Relaxed structures from a DFT study of atomic H adsorbed on Si-terminated IrSi(011) (axes b < a < c) precovered with 10.2 P per nm²

They can include metastable forms and reference structures, such as a clean host or a free molecule. Learned potentials proposed many of the starting structures, and made any amorphous part.

A slab (HIr48P16Si48), relaxed in rev-vdW-DF2 with the first 48 atoms held:
113
Lattice="13.176 0 0 -5.5698 11.9409 0 0 0 22.5" pbc="T T F"
Si 6.923 2.416 6
Si -0.296 2.818 6
Si 2.237 5.401 6
Si 8.194 5.803 6
Si -2.449 8.386 6
Si 3.507 8.788 6
Si 6.04 11.371 6
Si -1.179 11.774 6
Ir 0.398 0.6 6.788
Ir 4.62 2.107 6.788
Ir 8.888 3.585 6.788
Ir -0.066 5.092 6.788
Ir 4.201 6.571 6.788
Ir 8.423 8.078 6.788
Ir -0.485 9.556 6.788
Ir 3.737 11.063 6.788
Ir 6.696 0.194 7.05
Ir 10.963 1.672 7.05
Ir 2.009 3.179 7.05
Ir 6.277 4.657 7.05
Ir -2.677 6.164 7.05
Ir 1.59 7.643 7.05
Ir 5.812 9.15 7.05
Ir -3.096 10.628 7.05
Si 2.703 0.961 7.837
Si 8.66 1.364 7.837
Si 11.193 3.947 7.837
Si 3.973 4.349 7.837
Si 6.506 6.932 7.837
Si -0.713 7.334 7.837
Si 1.82 9.917 7.837
Si 7.777 10.319 7.837
Si 12.434 0.724 8.916
Si 5.215 1.126 8.916
Si 7.747 3.709 8.916
Si 0.528 4.111 8.916
Si 3.061 6.694 8.916
Si 9.018 7.096 8.916
Si -1.625 9.68 8.916
Si 4.331 10.082 8.916
Ir 10.131 0.415 9.704
Ir 1.222 1.894 9.704
Ir 5.444 3.401 9.704
Ir 9.712 4.879 9.704
Ir 0.758 6.386 9.704
Ir 5.025 7.864 9.704
Ir -3.929 9.371 9.704
Ir 0.339 10.849 9.704
Ir 7.536 1.545 10.025
Ir -1.352 2.999 10.022
Ir 2.85 4.498 10.012
Ir 7.127 5.978 10.039
Ir -1.838 7.506 10.024
Ir 2.448 8.972 10.018
Ir 6.652 10.479 10.018
Ir -2.259 11.938 9.978
Si 9.559 2.659 10.691
Si -1.201 5.304 10.71
Si 4.876 5.611 10.731
Si 7.297 8.278 10.744
Si 0.17 8.638 10.717
Si 2.614 11.276 10.71
Si -4.509 11.6 10.741
Si 3.515 2.268 10.787
Si 0.139 1.993 11.836
Si 8.579 4.987 11.845
Si 1.313 5.45 11.815
Si 3.955 7.989 11.828
Si -3.369 8.452 11.841
Si -0.787 11.022 11.834
Si 5.152 11.407 11.831
Si 5.97 2.513 11.877
Ir 6.717 0.245 12.648
Ir 11.016 1.723 12.708
Ir 8.293 2.667 12.729
Ir 2.032 3.272 12.69
Ir 3.596 5.695 12.748
Ir -2.66 6.23 12.711
Ir 1.625 7.717 12.689
Ir 5.862 9.229 12.75
Ir -0.655 4.172 12.77
Ir 7.836 7.16 12.836
Ir -1.092 8.644 12.781
Ir 3.164 10.142 12.778
Ir -3.02 10.74 12.753
Ir 7.451 11.64 12.843
Ir 6.287 4.691 12.919
Ir 4.096 1.331 12.984
Si 9.066 0.498 13.625
Si 10.241 3.941 13.622
Si -0.315 6.479 13.626
Si 0.868 9.922 13.617
Si 1.773 1.015 13.708
Si 5.53 6.948 13.69
Si 8.22 9.461 13.682
Si 4.259 3.609 13.812
P 11.952 0.768 14.62
P 0.741 3.733 14.59
P 2.574 6.733 14.588
P 9.248 6.657 14.617
P -2.034 9.731 14.619
P 4.533 9.695 14.613
P 5.609 0.697 14.678
P 7.392 3.607 14.684
H 4.229 3.632 15.312
P 0.753 5.811 15.618
P 4.41 7.659 15.647
P -3.825 8.753 15.649
P -0.11 10.566 15.648
P 4.544 11.78 15.642
P 0.63 1.731 15.657
P 9.241 4.577 15.652
P 6.622 2.09 16.083

A slab (HIr48P16Si48), relaxed in rev-vdW-DF2 with the first 48 atoms held:
113
Lattice="13.176 0 0 -5.5698 11.9409 0 0 0 22.5" pbc="T T F"
Si 6.923 2.416 6
Si -0.296 2.818 6
Si 2.237 5.401 6
Si 8.194 5.803 6
Si -2.449 8.386 6
Si 3.507 8.788 6
Si 6.04 11.371 6
Si -1.179 11.774 6
Ir 0.398 0.6 6.788
Ir 4.62 2.107 6.788
Ir 8.888 3.585 6.788
Ir -0.066 5.092 6.788
Ir 4.201 6.571 6.788
Ir 8.423 8.078 6.788
Ir -0.485 9.556 6.788
Ir 3.737 11.063 6.788
Ir 6.696 0.194 7.05
Ir 10.963 1.672 7.05
Ir 2.009 3.179 7.05
Ir 6.277 4.657 7.05
Ir -2.677 6.164 7.05
Ir 1.59 7.643 7.05
Ir 5.812 9.15 7.05
Ir -3.096 10.628 7.05
Si 2.703 0.961 7.837
Si 8.66 1.364 7.837
Si 11.193 3.947 7.837
Si 3.973 4.349 7.837
Si 6.506 6.932 7.837
Si -0.713 7.334 7.837
Si 1.82 9.917 7.837
Si 7.777 10.319 7.837
Si 12.434 0.724 8.916
Si 5.215 1.126 8.916
Si 7.747 3.709 8.916
Si 0.528 4.111 8.916
Si 3.061 6.694 8.916
Si 9.018 7.096 8.916
Si -1.625 9.68 8.916
Si 4.331 10.082 8.916
Ir 10.131 0.415 9.704
Ir 1.222 1.894 9.704
Ir 5.444 3.401 9.704
Ir 9.712 4.879 9.704
Ir 0.758 6.386 9.704
Ir 5.025 7.864 9.704
Ir -3.929 9.371 9.704
Ir 0.339 10.849 9.704
Ir 3.333 0.019 10.013
Ir 7.538 1.535 10.022
Ir -1.372 2.984 9.979
Ir 2.848 4.515 10.029
Ir 7.13 5.987 10.039
Ir -1.836 7.478 10.032
Ir 2.449 8.979 10.006
Ir 6.653 10.486 10.018
Si 3.482 2.321 10.732
Si 9.554 2.655 10.741
Si 7.294 8.286 10.725
Si 0.179 8.622 10.702
Si 2.611 11.274 10.715
Si -4.513 11.629 10.701
Si -1.172 5.246 10.803
Si 4.848 5.638 10.755
Si 0.131 2.084 11.842
Si 6.028 2.492 11.836
Si 8.647 5.011 11.846
Si 3.952 8.007 11.826
Si -3.359 8.429 11.824
Si -0.738 10.994 11.825
Si 5.126 11.463 11.827
Si 1.324 5.454 11.877
Ir 6.732 0.299 12.729
Ir 11.053 1.796 12.741
Ir 6.341 4.741 12.743
Ir 1.676 7.749 12.66
Ir 5.839 9.24 12.72
Ir -3.043 10.704 12.68
Ir 4.049 1.218 12.804
Ir 8.334 2.701 12.838
Ir 2.031 3.238 12.775
Ir -2.629 6.258 12.751
Ir 7.849 7.186 12.811
Ir -1.065 8.663 12.769
Ir 3.171 10.212 12.806
Ir 7.396 11.618 12.751
Ir 3.614 5.673 12.854
Ir -0.578 4.309 13.021
Si 1.753 0.937 13.644
Si 8.203 9.483 13.642
Si 0.87 9.954 13.635
Si 9.096 0.542 13.671
Si 4.404 3.498 13.666
Si 10.264 3.999 13.719
Si -0.265 6.586 13.735
Si 5.555 6.974 13.668
P 5.436 0.736 14.619
P 11.997 0.714 14.587
P 7.288 3.757 14.637
P 9.241 6.723 14.631
P 2.633 6.885 14.629
P -2.08 9.732 14.582
P 4.565 9.727 14.61
P 0.828 3.517 14.777
P 0.674 1.42 15.641
P 4.477 7.716 15.64
P -3.888 8.824 15.634
P -0.206 10.626 15.631
P 4.633 11.774 15.639
P 5.473 2.811 15.657
P 9.137 4.698 15.681
P 0.75 6.939 15.806
H 0.779 5.66 16.462

A slab (HIr48P16Si48), relaxed in rev-vdW-DF2 with the first 48 atoms held:
113
Lattice="13.176 0 0 -5.5698 11.9409 0 0 0 22.5" pbc="T T F"
Si 6.923 2.416 6
Si -0.296 2.818 6
Si 2.237 5.401 6
Si 8.194 5.803 6
Si -2.449 8.386 6
Si 3.507 8.788 6
Si 6.04 11.371 6
Si -1.179 11.774 6
Ir 0.398 0.6 6.788
Ir 4.62 2.107 6.788
Ir 8.888 3.585 6.788
Ir -0.066 5.092 6.788
Ir 4.201 6.571 6.788
Ir 8.423 8.078 6.788
Ir -0.485 9.556 6.788
Ir 3.737 11.063 6.788
Ir 6.696 0.194 7.05
Ir 10.963 1.672 7.05
Ir 2.009 3.179 7.05
Ir 6.277 4.657 7.05
Ir -2.677 6.164 7.05
Ir 1.59 7.643 7.05
Ir 5.812 9.15 7.05
Ir -3.096 10.628 7.05
Si 2.703 0.961 7.837
Si 8.66 1.364 7.837
Si 11.193 3.947 7.837
Si 3.973 4.349 7.837
Si 6.506 6.932 7.837
Si -0.713 7.334 7.837
Si 1.82 9.917 7.837
Si 7.777 10.319 7.837
Si 12.434 0.724 8.916
Si 5.215 1.126 8.916
Si 7.747 3.709 8.916
Si 0.528 4.111 8.916
Si 3.061 6.694 8.916
Si 9.018 7.096 8.916
Si -1.625 9.68 8.916
Si 4.331 10.082 8.916
Ir 10.131 0.415 9.704
Ir 1.222 1.894 9.704
Ir 5.444 3.401 9.704
Ir 9.712 4.879 9.704
Ir 0.758 6.386 9.704
Ir 5.025 7.864 9.704
Ir -3.929 9.371 9.704
Ir 0.339 10.849 9.704
Ir 3.332 0.017 10.023
Ir 7.54 1.531 10.038
Ir -1.357 2.999 10.02
Ir 2.843 4.497 9.982
Ir 7.113 5.975 10.031
Ir -1.834 7.506 10.014
Ir 2.447 8.97 10.034
Ir 6.66 10.491 10
Si 3.495 2.318 10.742
Si 9.554 2.651 10.726
Si -1.172 5.304 10.704
Si 7.298 8.283 10.707
Si 0.188 8.616 10.732
Si -4.506 11.609 10.717
Si 4.813 5.633 10.797
Si 2.618 11.259 10.753
Si 0.173 2.027 11.829
Si 6.015 2.493 11.846
Si 8.616 5.001 11.825
Si 1.389 5.474 11.841
Si -3.343 8.457 11.825
Si -0.73 10.994 11.836
Si 5.146 11.443 11.824
Si 3.943 7.979 11.873
Ir 6.746 0.287 12.741
Ir 11.034 1.733 12.722
Ir 2.082 3.31 12.744
Ir -2.631 6.247 12.682
Ir 5.867 9.272 12.659
Ir -3.016 10.707 12.73
Ir 4.054 1.231 12.837
Ir 8.324 2.688 12.812
Ir -0.646 4.152 12.755
Ir 6.34 4.742 12.752
Ir 7.855 7.181 12.785
Ir 1.632 7.684 12.767
Ir -1.048 8.663 12.806
Ir 7.474 11.666 12.811
Ir 3.169 10.145 12.855
Ir 3.706 5.772 13.004
Si 10.255 3.979 13.643
Si -0.327 6.463 13.644
Si 8.216 9.475 13.636
Si 9.1 0.517 13.666
Si 1.773 1.01 13.674
Si 4.414 3.53 13.718
Si 0.868 9.948 13.668
Si 5.635 7.027 13.752
P 5.455 0.733 14.636
P 12.007 0.78 14.614
P 0.706 3.716 14.592
P 7.314 3.753 14.631
P 9.262 6.703 14.587
P -2.069 9.72 14.62
P 4.678 9.757 14.609
P 2.422 6.724 14.765
P 0.662 1.713 15.642
P 9.201 4.68 15.637
P 0.587 5.704 15.64
P -3.89 8.78 15.631
P 4.648 11.783 15.64
P 5.522 2.805 15.681
P -0.203 10.631 15.659
P 5.153 7.938 15.884
H 6.502 8.463 15.989

A slab (HIr48P16Si48), relaxed in rev-vdW-DF2 with the first 48 atoms held:
113
Lattice="13.176 0 0 -5.5698 11.9409 0 0 0 22.5" pbc="T T F"
Si 6.923 2.416 6
Si -0.296 2.818 6
Si 2.237 5.401 6
Si 8.194 5.803 6
Si -2.449 8.386 6
Si 3.507 8.788 6
Si 6.04 11.371 6
Si -1.179 11.774 6
Ir 0.398 0.6 6.788
Ir 4.62 2.107 6.788
Ir 8.888 3.585 6.788
Ir -0.066 5.092 6.788
Ir 4.201 6.571 6.788
Ir 8.423 8.078 6.788
Ir -0.485 9.556 6.788
Ir 3.737 11.063 6.788
Ir 6.696 0.194 7.05
Ir 10.963 1.672 7.05
Ir 2.009 3.179 7.05
Ir 6.277 4.657 7.05
Ir -2.677 6.164 7.05
Ir 1.59 7.643 7.05
Ir 5.812 9.15 7.05
Ir -3.096 10.628 7.05
Si 2.703 0.961 7.837
Si 8.66 1.364 7.837
Si 11.193 3.947 7.837
Si 3.973 4.349 7.837
Si 6.506 6.932 7.837
Si -0.713 7.334 7.837
Si 1.82 9.917 7.837
Si 7.777 10.319 7.837
Si 12.434 0.724 8.916
Si 5.215 1.126 8.916
Si 7.747 3.709 8.916
Si 0.528 4.111 8.916
Si 3.061 6.694 8.916
Si 9.018 7.096 8.916
Si -1.625 9.68 8.916
Si 4.331 10.082 8.916
Ir 10.131 0.415 9.704
Ir 1.222 1.894 9.704
Ir 5.444 3.401 9.704
Ir 9.712 4.879 9.704
Ir 0.758 6.386 9.704
Ir 5.025 7.864 9.704
Ir -3.929 9.371 9.704
Ir 0.339 10.849 9.704
Ir 3.329 0.013 10.015
Ir 7.526 1.502 9.961
Ir -1.385 2.983 10.022
Ir 2.853 4.52 10.012
Ir 7.123 5.978 10.021
Ir -1.827 7.503 9.964
Ir 2.443 8.966 10.013
Ir 6.657 10.48 10.038
Si 3.516 2.317 10.699
Si -1.188 5.294 10.693
Si 4.872 5.633 10.735
Si 0.168 8.621 10.721
Si 2.613 11.268 10.741
Si -4.507 11.605 10.722
Si 9.483 2.647 10.826
Si 7.31 8.26 10.76
Si 0.114 2.008 11.818
Si 6.089 2.49 11.83
Si 1.337 5.467 11.824
Si 3.95 8.008 11.837
Si -3.349 8.451 11.819
Si -0.712 10.973 11.826
Si 5.132 11.445 11.846
Si 8.614 4.992 11.869
Ir -2.634 6.277 12.573
Ir 6.775 0.334 12.72
Ir 4.031 1.156 12.743
Ir 2.041 3.252 12.67
Ir 1.671 7.714 12.722
Ir 5.854 9.23 12.739
Ir -3.026 10.676 12.701
Ir 11.039 1.744 12.758
Ir -0.648 4.193 12.781
Ir 6.325 4.695 12.778
Ir 3.633 5.666 12.807
Ir -1.001 8.681 12.833
Ir 7.44 11.626 12.811
Ir 7.862 7.167 12.863
Ir 3.165 10.192 12.852
Ir 8.422 2.8 13.062
Si 1.759 0.98 13.631
Si 4.323 3.464 13.626
Si -0.285 6.484 13.633
Si 9.109 0.548 13.725
Si 5.56 6.947 13.68
Si 8.22 9.458 13.668
Si 0.889 9.972 13.682
Si 10.33 4.085 13.801
P 5.397 0.723 14.576
P 12.006 0.755 14.63
P 0.758 3.711 14.577
P 2.604 6.726 14.617
P 9.485 6.729 14.615
P -2.073 9.734 14.611
P 4.57 9.677 14.637
P 7.024 3.639 14.729
P 0.715 1.688 15.628
P 0.772 5.788 15.626
P -3.835 8.783 15.629
P -0.239 10.689 15.643
P 5.216 2.714 15.658
H 7.562 4.51 15.736
P 4.467 7.636 15.661
P 4.647 11.75 15.686
P 9.998 5.09 15.864

A slab (HIr48P16Si48), relaxed in rev-vdW-DF2 with the first 48 atoms held:
113
Lattice="13.176 0 0 -5.5698 11.9409 0 0 0 22.5" pbc="T T F"
Si 6.923 2.416 6
Si -0.296 2.818 6
Si 2.237 5.401 6
Si 8.194 5.803 6
Si -2.449 8.386 6
Si 3.507 8.788 6
Si 6.04 11.371 6
Si -1.179 11.774 6
Ir 0.398 0.6 6.788
Ir 4.62 2.107 6.788
Ir 8.888 3.585 6.788
Ir -0.066 5.092 6.788
Ir 4.201 6.571 6.788
Ir 8.423 8.078 6.788
Ir -0.485 9.556 6.788
Ir 3.737 11.063 6.788
Ir 6.696 0.194 7.05
Ir 10.963 1.672 7.05
Ir 2.009 3.179 7.05
Ir 6.277 4.657 7.05
Ir -2.677 6.164 7.05
Ir 1.59 7.643 7.05
Ir 5.812 9.15 7.05
Ir -3.096 10.628 7.05
Si 2.703 0.961 7.837
Si 8.66 1.364 7.837
Si 11.193 3.947 7.837
Si 3.973 4.349 7.837
Si 6.506 6.932 7.837
Si -0.713 7.334 7.837
Si 1.82 9.917 7.837
Si 7.777 10.319 7.837
Si 12.434 0.724 8.916
Si 5.215 1.126 8.916
Si 7.747 3.709 8.916
Si 0.528 4.111 8.916
Si 3.061 6.694 8.916
Si 9.018 7.096 8.916
Si -1.625 9.68 8.916
Si 4.331 10.082 8.916
Ir 10.131 0.415 9.704
Ir 1.222 1.894 9.704
Ir 5.444 3.401 9.704
Ir 9.712 4.879 9.704
Ir 0.758 6.386 9.704
Ir 5.025 7.864 9.704
Ir -3.929 9.371 9.704
Ir 0.339 10.849 9.704
Ir 3.328 0.015 10.033
Ir 7.537 1.525 10.024
Ir -1.357 3.006 9.999
Ir 2.848 4.518 10.018
Ir 7.135 5.984 10.012
Ir -1.835 7.506 10.036
Ir 2.443 8.971 10.039
Ir 6.647 10.473 10.036
Si 3.49 2.315 10.721
Si 9.546 2.66 10.704
Si -1.193 5.301 10.717
Si 4.863 5.657 10.703
Si 7.275 8.282 10.744
Si 0.195 8.607 10.75
Si 2.616 11.262 10.742
Si -4.514 11.601 10.73
Si 0.134 2.008 11.817
Si 6.005 2.453 11.822
Si 8.626 5.018 11.827
Si 1.312 5.485 11.836
Si -3.365 8.444 11.839
Si -0.747 10.963 11.834
Si 5.134 11.379 11.843
Si 3.955 8.005 11.881
Ir 11.03 1.742 12.638
Ir 6.724 0.273 12.732
Ir 2.017 3.237 12.707
Ir 6.326 4.726 12.675
Ir 3.583 5.616 12.741
Ir -2.65 6.249 12.743
Ir -3.041 10.692 12.741
Ir 4.038 1.199 12.8
Ir 8.303 2.679 12.778
Ir -0.652 4.204 12.797
Ir 7.842 7.189 12.812
Ir 1.68 7.739 12.822
Ir -1.061 8.644 12.815
Ir 3.191 10.194 12.849
Ir 7.41 11.61 12.81
Ir 5.825 9.206 12.918
Si 1.743 0.97 13.65
Si 4.386 3.492 13.633
Si 10.23 3.962 13.64
Si 9.083 0.562 13.656
Si -0.286 6.477 13.679
Si 5.547 6.883 13.699
Si 8.2 9.456 13.701
Si 0.863 9.943 13.676
P 5.431 0.737 14.618
P 11.978 0.844 14.565
P 0.732 3.68 14.599
P 7.277 3.752 14.583
P 2.607 6.582 14.644
P 9.229 6.686 14.633
P -2.078 9.713 14.63
P 4.53 9.901 14.757
P 10.194 0.087 15.645
P 0.654 1.669 15.625
P 5.466 2.834 15.632
P 9.149 4.625 15.634
P 0.809 5.709 15.648
P -3.876 8.766 15.673
P -0.22 10.64 15.658
P 4.521 6.584 15.775
H 4.542 7.873 16.417
